First-principles data

Calculations on a slab model of the monoclinic ZrO2 (-101) surface (P21/c, free-standing, 6 cation layers) (without adsorbed species) with one-shot HSE06 on r²SCAN+rVV10 orbitals and geometries (remark: this method missed its lab check; the k-mesh can miss a band edge) yield an ionization energy (IE) from the bulk VBM to the mean vacuum level of the two faces of 7.50 eV.

With DFT-r2SCAN, we obtain for an O atom (bonded to 1 In, 1 Ga and 2 Zn; 3.35 Å from the defect) at interstitial H (charge -1; as H on metal; nearest metals Zn at 1.7 Å, Ga at 1.8 Å, Zn at 2.7 Å, Ga at 2.9 Å and Zn at 3.0 Å) in InGaZnO4 in the amorphous phase (remark: such values missed their lab check; a learned potential made the glass; usually not the lowest form at this charge) a C_Q(¹⁷O) of 1.22 MHz and a quadrupole asymmetry parameter η of 0.76.

Calculations on wurtzite AlN with Mg on 8.33% of the cation sites and Zr on 8.33% of the cation sites ((0001) film at +1% biaxial strain, one quasi-random Al40Mg4Zr4N48 cell) with r²SCAN+rVV10 (remark: not checked against measurements) yield a longitudinal wave velocity along the c axis at constant electric displacement of 9.64 km/s.

With transition-state theory on r²SCAN+rVV10, we obtain for the reaction [C4H9S]* + Ru(tmm)(CO)3 → [C4H9S]Ru(tmm)(CO)2* + CO (Ru(tmm)(CO)3 = tricarbonyl(trimethylenemethane)ruthenium) at a full inhibitor layer of butanethiol (bound by BuSH → C4H9S* + ½ H2; 5.9 per nm²), less one molecule per cell, on clean Mo(110) (supercell area 1.54 nm², p_gas = 10 Pa) (remark: not checked against measurements; from a constrained structure, not a true saddle; the separated products may be too high; the top may be a constrained point on the way into the layer; with estimated vibrations) a log10 of the site-normalized net reaction rate in s⁻¹ at 150 °C, with competing channels neglected of -18.8, a log10 of the site-normalized net reaction rate in s⁻¹ at 250 °C, with competing channels neglected of -15.7 and a log10 of the site-normalized net reaction rate in s⁻¹ at 350 °C, with competing channels neglected of -13.6.

Calculations on the gas-phase dissociation Ti(OMe)4(OH2) → Ti(OMe)3(OH2) + OCH3 with r²SCAN-D4//ωB97X-D3(BJ) (remark: not checked against measurements) yield a dissociation energy at 0 K of 4.06 eV.

With BEEF-vdW on rev-vdW-DF2 geometries, we obtain for an ordered monolayer of the thiol C18H38S (R-SH → RS* + H*, R = octadecyl, H* on a surface anion) on bare GaN(10-10) (2.43 molecules per nm², 2 per cell) (remark: this kind of calculation missed its lab check; such changes were mostly too negative) a coating-induced work function change Δφ from the vacuum level shift under flat-band conditions of -0.70 eV.

Calculations on the second intermediate in the aqueous cleavage of the Si-N bond of Si(NH2)3-NHSi(OH)3 (a cluster model of silicon nitride) by acid hydrolysis with H3O⁺ (3 further explicit waters, etchant at 1 mol/L, associative path; at this point: adduct) with ωB97M-V/SMD//B3LYP-D4 yield a WBI of the Si–N bond to the leaving group of 0.70, an IAO net charge q(Si) of the central atom of 1.73 e, a leaving-nitrogen IAO charge of -1.21 e and a Wiberg bond index (WBI) for the new Si-O bond of 0.52.

With DFT-r2SCAN, we obtain for GaAs (gallium arsenide) (No. 216) (strained along the (100) plane normal, no lateral cell relaxation) an energy relative to the unstrained structure at 36% tensile strain of 711.6 meV atom⁻¹, an energy relative to the unstrained structure at 39% tensile strain of 797.7 meV atom⁻¹ and an energy relative to the unstrained structure at 42% tensile strain of 882.2 meV atom⁻¹.